Simulation summary

alpha-quartz GeO2 in P3121, (H_i + H_i) complex, charge +1, spin 1/2, about C1 symmetry, nucleus: H with 1 O at 0.98 Å, part of the defect, 2.81 Å from the atom with the most spin; PBEsol on HSE06 geometries (remark: this charge is never the stable one); ¹H Fermi contact coupling: 24.3 MHz; ¹H dipolar hyperfine coupling T (A∥ = a_iso + 2T): 5.79 MHz; atomic spin population (Voronoi partitioning): 0.020 electrons
4H-CSi, complex of the H interstitial and a vanadium-for-Si substitution, 4H polytype, charge -1, spin 1/2, on the hexagonal site of Si, about Cs symmetry, nucleus: H with 1 V at 1.66 Å and 2 Si at 1.86 to 1.91 Å, part of the defect, 1.66 Å from the atom with the most spin; PBEsol on HSE06 geometries (remark: a mean over unlike nuclei or directions); ¹H Fermi contact coupling: -21.3 MHz; ¹H dipolar hyperfine coupling T (A∥ = a_iso + 2T): 14.5 MHz; atomic spin population (Voronoi partitioning): 0.030 electrons
h-BN in P63/mmc, (H_i + O_N) complex, at the measured lattice, charge +1, spin 1/2, about Cs symmetry, nucleus: H with 1 B at 1.35 Å, part of the defect and with the most spin; DD-PBE0 on HSE06 geometries; ¹H Fermi contact coupling: 755 MHz; ¹H dipolar hyperfine coupling T (A∥ = a_iso + 2T): 13.4 MHz; atomic spin population (Voronoi partitioning): 0.348 electrons
monoclinic HfO2 in P21/c, (H_i + Y_Hf) complex, charge -1, spin 1/2, about C1 symmetry, nucleus: H with 1 O at 0.98 Å, 1 Hf at 2.33 Å and 1 Y at 2.73 Å, part of the defect, 2.33 Å from the atom with the most spin; HSE06 (remark: this charge is never the stable one); ¹H Fermi contact coupling: 8.29 MHz; ¹H dipolar hyperfine coupling T (A∥ = a_iso + 2T): 2.14 MHz; atomic spin population (Voronoi partitioning): 0.012 electrons; s contribution to the site's PAW-sphere spin magnetisation: 0.002 electrons